Calculated properties

* ordered Al<sub>0.5</sub>In<sub>0.5</sub>GaS<sub>3</sub> in R3: HSE06@PBE calculated smallest direct gap 2.071 eV